Computed values

RPBE ΔSCF on r2SCAN+rVV10 geometries gives a C atom (bonded to 2 H and 2 C; 3.2 Å above the adsorbate-free surface's top heavy atom) of intact adsorbed butanal on bare TiN(100) (coverage 0.86 per nm²) (remark: not checked against measurements; the hole is probably overscreened in this small cell) a core-level C 1s binding-energy shift (relative to C bonded to 2 H and 2 C in gaseous butanal, 1.50 and 1.52 Å from its heavy neighbours, after adding the adsorbate-free surface's work function) of -3.27 eV.

r2SCAN ΔSCF on r2SCAN+rVV10 geometries gives a C atom (bonded to 3 H and N) of intact adsorbed MeNH2 on bare RuAl(110) surface (θ = 1.00 nm⁻²) (remark: not checked against measurements) a core-level C 1s binding-energy shift (relative to C bonded to 3 H and N in gaseous MeNH2, after adding the adsorbate-free surface's work function) of -0.85 eV, an initial-state part of the C 1s shift (relative to C bonded to 3 H and N in gaseous MeNH2, after adding the adsorbate-free surface's work function) of 1.54 eV and a final-state (screening) part of the C 1s shift (relative to C bonded to 3 H and N in gaseous MeNH2, after adding the adsorbate-free surface's work function) of -2.39 eV.

RPBE ΔSCF on r2SCAN+rVV10 geometries predicts that a C atom (in C2H5; bonded to 3 H and C, and to Ti of the surface) of reacted GaEt3 (split into C4H10Ga (on Si and Ti) and C2H5 (on Si and Ti)) on bare C54-TiSi2(001) (coverage 0.64 per nm²) (remark: not checked against measurements; the thin slab distorts; the surface is metastable, as it has a lower form; other products may be lower) has a core-level C 1s binding-energy shift (relative to C bonded to 3 H and C in gaseous GaEt3, after adding the adsorbate-free surface's work function) of -1.34 eV.

PBEsol ΔSCF on r2SCAN+rVV10 geometries predicts that a C atom (bonded to 3 H and O) of intact adsorbed MeOH on pristine (010) facet of Pnma NiSi (smallest lattice constant b) (θ = 0.89 nm⁻²) (remark: not checked against measurements; the thin slab distorts; the surface is metastable, as it has a lower form) has a core-level C 1s binding-energy shift (relative to C bonded to 3 H and O in gaseous MeOH, after adding the adsorbate-free surface's work function) of -0.88 eV.

HSE06 ΔSCF on r2SCAN+rVV10 geometries predicts that a C atom (in C5H8O2; bonded to 3 H and C; one of 2 alike) of reacted acetylacetone (enol) (inserted into a surface Si-Si bond) on NH2- and H-passivated Si(100)-2×1 (one of each per dimer, NH2 lining one side of the row and H the other) (θ = 0.85 nm⁻²) (remark: not checked against measurements; other products may be lower) has a core-level C 1s binding-energy shift (relative to C bonded to 3 H and C in gaseous Hacac, 1.49 Å from its heavy neighbour) of -1.81 eV.

r2SCAN ΔSCF on r2SCAN+rVV10 geometries predicts that a C atom (bonded to 3 H and C; one of 4 alike) of intact adsorbed Si(OEt)4 on adsorbate-free Ir(111) (θ = 0.98 nm⁻²) (remark: not checked against measurements) has a core-level C 1s binding-energy shift (relative to C bonded to 3 H and C in gaseous Si(OEt)4, after adding the adsorbate-free surface's work function) of -0.33 eV, an initial-state part of the C 1s shift (relative to C bonded to 3 H and C in gaseous Si(OEt)4, after adding the adsorbate-free surface's work function) of 1.50 eV and a final-state (screening) part of the C 1s shift (relative to C bonded to 3 H and C in gaseous Si(OEt)4, after adding the adsorbate-free surface's work function) of -1.83 eV.

PBEsol ΔSCF on r2SCAN+rVV10 geometries predicts that a C atom (bonded to H and 2 C, and to Mo of the surface; C-C 1.44 to 1.47 Å, C-surface Mo 2.46 Å) of intact adsorbed thiophene on adsorbate-free Mo(110) (θ = 0.89 nm⁻²) (remark: not checked against measurements; at best metastable, as a reacted form is lower) has a core-level C 1s binding-energy shift (relative to C bonded to H and 2 C in gaseous thiophene, after adding the adsorbate-free surface's work function) of -1.06 eV.

HSE06 ΔSCF on r2SCAN+rVV10 geometries gives a C atom (in C5HF6O2; bonded to O and 2 C; one of 2 alike) of reacted hexafluoroacetylacetone (enol) (split into C5HF6O2 (on Zr) and H (on O)) on hydroxylated monoclinic ZrO2(-111) surface (4.5 bridging OH/nm²) (θ = 0.75 nm⁻²) (remark: not checked against measurements; other products may be lower; less sure, as electrons probably drifted into a level that the hole pulls down) a core-level C 1s binding-energy shift (relative to C bonded to O and 2 C in gaseous Hhfac, 1.23, 1.43 and 1.54 Å from its heavy neighbours) of -1.70 eV.

RPBE ΔSCF on r2SCAN+rVV10 geometries gives a C atom (in CH3; bonded to 3 H, and to 3 W of the surface; one of 2 alike) of reacted AlMe3 (split into CH3Al (on W) and 2 × CH3 (on W)) on adsorbate-free W(110) (θ = 0.88 nm⁻²) (remark: not checked against measurements; other products may be lower) a core-level C 1s binding-energy shift (relative to C bonded to 3 H and Al in gaseous AlMe3, after adding the adsorbate-free surface's work function) of -0.34 eV.

PBEsol ΔSCF on r2SCAN+rVV10 geometries gives a C atom (in C7H10HfN; bonded to H, 2 C and Hf; one of 5 alike) of the adsorbed product of the step O-Hf(C5H5)(NMe2)2* → O-Hf(C5H5)(NMeCH2)* + HNMe2 (earlier: HfCp(NMe2)3 binds at O-H and loses NMe2 as HNMe2) on α-cristobalite SiO2 (101) with silanol number α_OH = 4.9 nm⁻² (single silanols) (θ = 0.61 nm⁻²) (remark: not checked against measurements; the product may have lower forms) a core-level C 1s binding-energy shift (relative to C bonded to H, 2 C and Hf in gaseous HfCp(NMe2)3) of -0.04 eV.

r2SCAN ΔSCF on r2SCAN+rVV10 geometries predicts that a C atom (bonded to O and Co; one of 2 alike) of intact adsorbed dicobalt hexacarbonyl tert-butylacetylene on adsorbate-free Rh(111) (θ = 1.01 nm⁻²) (remark: not checked against measurements; at best metastable, as a reacted form is lower) has a core-level C 1s binding-energy shift (relative to C bonded to O and Co in gaseous CCTBA, after adding the adsorbate-free surface's work function) of -1.96 eV, an initial-state part of the C 1s shift (relative to C bonded to O and Co in gaseous CCTBA, after adding the adsorbate-free surface's work function) of 0.37 eV and a final-state (screening) part of the C 1s shift (relative to C bonded to O and Co in gaseous CCTBA, after adding the adsorbate-free surface's work function) of -2.33 eV.

HSE06 ΔSCF on r2SCAN+rVV10 geometries gives a C atom (in CH3AlCl; bonded to 3 H and Al) of reacted AlMe2Cl (split into CH3AlCl (on Ge) and CH3 (on Ge)) on pristine p(2×2)-reconstructed Ge(100) with buckled dimers (θ = 0.78 nm⁻²) (remark: not checked against measurements; other products may be lower) a core-level C 1s binding-energy shift (relative to C bonded to 3 H and Al in gaseous AlMe2Cl) of -2.20 eV.

r2SCAN ΔSCF on r2SCAN+rVV10 geometries gives a C atom (bonded to 2 H, C and S) of intact adsorbed EtSH on bare InP(110) surface (θ = 0.68 nm⁻²) (remark: not checked against measurements) a core-level C 1s binding-energy shift (relative to C bonded to 2 H, C and S in gaseous EtSH) of -0.78 eV, an initial-state part of the C 1s shift (relative to C bonded to 2 H, C and S in gaseous EtSH) of 1.03 eV and a final-state (screening) part of the C 1s shift (relative to C bonded to 2 H, C and S in gaseous EtSH) of -1.81 eV.

HSE06 ΔSCF on r2SCAN+rVV10 geometries predicts that a C atom (in C2H6In; bonded to 3 H and In; one of 2 alike) of reacted InMe3 (split into C2H6In (on As) and CH3 (on Ga)) on bare GaAs(110) (coverage 0.74 per nm²) (remark: not checked against measurements; other products may be lower) has a core-level C 1s binding-energy shift (relative to C bonded to 3 H and In in gaseous InMe3) of -0.79 eV.

HSE06 ΔSCF on r2SCAN+rVV10 geometries gives a C atom (bonded to H and 2 C; one of 3 alike) of intact adsorbed pyridine on clean (001) face of HfO2 in the monoclinic phase (θ = 0.95 nm⁻²) (remark: not checked against measurements; the surface is metastable, as it has a lower form; a bond of the surface opens) a core-level C 1s binding-energy shift (relative to C bonded to H and 2 C in gaseous pyridine, 1.39 and 1.39 Å from its heavy neighbours) of 0.46 eV.

PBEsol ΔSCF on r2SCAN+rVV10 geometries gives a C atom (in C3H2CoNO4; bonded to O and Co; one of 3 alike) of reacted Co(CO)3(NO) (turned into C3HCoNO4 (with H from the slab, on H and Ru)) on ruthenium (0001) bearing a complete H adlayer in the fcc positions (θ = 0.99 nm⁻²) (remark: not checked against measurements; other products may be lower) a core-level C 1s binding-energy shift (relative to C bonded to O and Co in gaseous Co(CO)3(NO), after adding the adsorbate-free surface's work function) of -2.36 eV.

HSE06 ΔSCF on r2SCAN+rVV10 geometries predicts that a C atom (in C8H8O2Ru; bonded to H, 2 C and Ru; C-C 1.41 to 1.45 Å, C-Ru 2.19 Å; one of 2 alike) of the adsorbed product of the step Ru(chd)(CO)3 → Ru(chd)(CO)2* + CO (chd = 1,3-cyclohexadiene) on hydroxyl-terminated α-Al2O3(0001) at a bridging OH coverage of 15.3 nm⁻² (θ = 0.73 nm⁻²) (remark: not checked against measurements; the product may have lower forms) has a core-level C 1s binding-energy shift (relative to C bonded to H, 2 C and Ru in gaseous Ru(chd)(CO)3, 1.43, 1.51 and 2.22 Å from its heavy neighbours) of -0.82 eV.

r2SCAN ΔSCF on r2SCAN+rVV10 geometries predicts that a C atom (in C6H18N3Sn; bonded to 3 H and N; one of 6 alike) of reacted Sn(NMe2)4 (split into C6H18N3Sn (on Ge) and C2H6N (on Si)) on (100)-oriented Si0.5Ge0.5 in the 2×1 dimer reconstruction with one chemisorbed H at every dimer atom (θ = 0.82 nm⁻²) (remark: not checked against measurements; one random arrangement of the alloy; other products may be lower) has a core-level C 1s binding-energy shift (relative to C bonded to 3 H and N in gaseous Sn(NMe2)4) of -1.12 eV, an initial-state part of the C 1s shift (relative to C bonded to 3 H and N in gaseous Sn(NMe2)4) of 0.29 eV and a final-state (screening) part of the C 1s shift (relative to C bonded to 3 H and N in gaseous Sn(NMe2)4) of -1.41 eV.

PBEsol ΔSCF on r2SCAN+rVV10 geometries predicts that a C atom (bonded to 3 H and C) of intact adsorbed BuSH on CoSi2(111) without adsorbates, its outer trilayer consisting of one Co plane between two Si planes (θ = 0.91 nm⁻²) (remark: not checked against measurements; the hole is probably overscreened in this small cell) has a core-level C 1s binding-energy shift (relative to C bonded to 3 H and C in gaseous BuSH, after adding the adsorbate-free surface's work function) of -0.62 eV.

r2SCAN ΔSCF on HSE06 geometries predicts that a C atom (bonded to 4 Si at 1.86 to 1.90 Å; 0.7 Å into the 4H-SiC from the interface at the C face (000-1) of 4H-SiC) in a stack of model 3 of the polar SiO2/4H-SiC interfaces (remark: atoms' shifts narrowly missed their lab check; one small model of the interface) has a core-level C 1s binding-energy shift (relative to the mean line inside the 4H-SiC) of 0.30 eV.

RPBE ΔSCF on r2SCAN+rVV10 geometries predicts that a C atom (in CO; bonded to O, and to 3 Co of the surface) of reacted Mo(CO)6 (split into C5MoO5 (on Co) and CO (on Co)) on adsorbate-free Co(0001) (θ = 1.19 nm⁻²) (remark: not checked against measurements; other products may be lower) has a core-level C 1s binding-energy shift (relative to C bonded to O and Mo in gaseous hexacarbonylmolybdenum, after adding the adsorbate-free surface's work function) of -3.16 eV.

r2SCAN ΔSCF on r2SCAN+rVV10 geometries gives a C atom (in C8H24N4Ta; bonded to 3 H and N; one of 8 alike) of the adsorbed product of the step Ta(NMe2)5 → Ta(NMe2)4* + NMe2* on bare a-InGaZnO4 (θ = 0.86 nm⁻²) (remark: not checked against measurements; one small patch, and a learned potential made the glass; the product may have lower forms) a core-level C 1s binding-energy shift (relative to C bonded to 3 H and N in gaseous Ta(NMe2)5) of 0.48 eV, an initial-state part of the C 1s shift (relative to C bonded to 3 H and N in gaseous Ta(NMe2)5) of 1.63 eV and a final-state (screening) part of the C 1s shift (relative to C bonded to 3 H and N in gaseous Ta(NMe2)5) of -1.15 eV.

PBEsol ΔSCF on r2SCAN geometries predicts that interstitial carbon neighboring phosphorus substituting for carbon in 4H-SiC (4H polytype, charge -1, on the C site with 4 Si at 1.88 to 1.90 Å, atom: C with 1 C at 1.47 Å and 3 Si at 1.70 to 1.93 Å, part of the defect) (remark: such values missed their lab check; less sure, as charge may have moved towards the hole) has a core-level C 1s binding-energy shift (relative to the mean over C's sites in the perfect crystal) of -2.09 eV.

HSE06 ΔSCF on r2SCAN+rVV10 geometries predicts that a C atom (bonded to 2 H, O and C) of intact adsorbed EtOH on ZnO(0001) (wurtzite, hydroxylated, 5.6 bridging OH/nm²) (θ = 0.92 nm⁻²) (remark: not checked against measurements; the slab has an unscreened polarization field; at best metastable, as a reacted form is lower; a bond of the surface opens) has a core-level C 1s binding-energy shift (relative to C bonded to 2 H, O and C in gaseous EtOH) of -2.26 eV.

PBEsol ΔSCF on r2SCAN+rVV10 geometries predicts that a C atom (bonded to 3 H and N; one of 6 alike) of intact adsorbed Al(NMe2)3 on β-Si3N4(0001) (6.0 NH2/nm², 6.0 NH/nm²) (θ = 0.67 nm⁻²) (remark: not checked against measurements) has a core-level C 1s binding-energy shift (relative to C bonded to 3 H and N in gaseous Al(NMe2)3) of -2.06 eV.

HSE06 ΔSCF on r2SCAN+rVV10 geometries predicts that a C atom (in C2H5S; bonded to 3 H and C) of reacted EtSH (split into C2H5S (on In) and H (on O)) on clean bixbyite In2O3(111) surface (θ = 0.56 nm⁻²) (remark: not checked against measurements; other products may be lower) has a core-level C 1s binding-energy shift (relative to C bonded to 3 H and C in gaseous EtSH) of -0.81 eV.

r2SCAN ΔSCF on r2SCAN+rVV10 geometries gives a C atom (bonded to 3 H and Si; C-Si 1.87 Å) of intact adsorbed SiMe2(NMe2)2 on bare AlN(10-10) surface (θ = 1.08 nm⁻²) (remark: not checked against measurements; at best metastable, as a reacted form is lower) a core-level C 1s binding-energy shift (relative to C bonded to 3 H and Si in gaseous SiMe2(NMe2)2) of 1.23 eV, an initial-state part of the C 1s shift (relative to C bonded to 3 H and Si in gaseous SiMe2(NMe2)2) of 2.21 eV and a final-state (screening) part of the C 1s shift (relative to C bonded to 3 H and Si in gaseous SiMe2(NMe2)2) of -0.98 eV.

RPBE ΔSCF on r2SCAN+rVV10 geometries gives a C atom (bonded to 3 H and Si; one of 2 alike) of intact adsorbed SiMe2(NMe2)2 on bare Cu(111) (coverage 1.14 per nm²) (remark: not checked against measurements; the hole is probably overscreened in this small cell) a core-level C 1s binding-energy shift (relative to C bonded to 3 H and Si in gaseous SiMe2(NMe2)2, after adding the adsorbate-free surface's work function) of -0.20 eV.

HSE06 ΔSCF gives a C atom (bonded to 3 Si at 1.86 to 1.90 Å and 1 Al at 1.99 Å; 0.8 Å into the 4H-SiC from the interface at the C face (000-1) of 4H-SiC) in a stack of Al2O3/4H-SiC(0001) (remark: atoms' shifts narrowly missed their lab check; one small model of the interface) a core-level C 1s binding-energy shift (relative to the mean line inside the 4H-SiC) of 0.02 eV.

r2SCAN ΔSCF on r2SCAN+rVV10 geometries predicts that a C atom (in C4H12N, which has no bond to the surface; bonded to 3 H and C) of reacted BuNH2 (turned into C4H12N (with H from the slab, with no bond to the surface)) on (001)-oriented anatase TiO2 after surface hydroxylation (4.7 × 10¹⁴ terminal OH groups/cm²) (θ = 0.78 nm⁻²) (remark: not checked against measurements; the real surface's full reconstruction is left out; other products may be lower) has a core-level C 1s binding-energy shift (relative to C bonded to 3 H and C in gaseous BuNH2) of -0.19 eV, an initial-state part of the C 1s shift (relative to C bonded to 3 H and C in gaseous BuNH2) of 0.79 eV and a final-state (screening) part of the C 1s shift (relative to C bonded to 3 H and C in gaseous BuNH2) of -0.98 eV.

r2SCAN ΔSCF on r2SCAN+rVV10 geometries predicts that a C atom (bonded to H and 2 C, and to Ta of the surface; C-C 1.40 to 1.43 Å, C-surface Ta 2.74 Å) of intact adsorbed aniline on distorted cubic TaN(100) without adsorbates (θ = 0.65 nm⁻²) (remark: not checked against measurements; the thin slab distorts; the surface is metastable, as it has a lower form; the slab is probably too thin, so it may be 0.4 eV off) has a core-level C 1s binding-energy shift (relative to C bonded to H and 2 C in gaseous aniline, 1.39 and 1.39 Å from its heavy neighbours, after adding the adsorbate-free surface's work function) of -1.81 eV, an initial-state part of the C 1s shift (relative to C bonded to H and 2 C in gaseous aniline, 1.39 and 1.39 Å from its heavy neighbours, after adding the adsorbate-free surface's work function) of 1.06 eV and a final-state (screening) part of the C 1s shift (relative to C bonded to H and 2 C in gaseous aniline, 1.39 and 1.39 Å from its heavy neighbours, after adding the adsorbate-free surface's work function) of -2.87 eV.

HSE06 ΔSCF on r2SCAN geometries predicts that interstitial gallium neighboring carbon substituting for oxygen in monoclinic Ga2O3 (charge +1, on the Ga site with 4 O at 1.84 to 1.87 Å and the O site with 3 Ga at 1.84 to 1.94 Å, atom: C with 4 Ga at 1.82 to 1.94 Å, part of the defect) (remark: such values missed their lab check) has a core-level C 1s binding-energy shift (relative to interstitial C at charge +4) of -10.63 eV.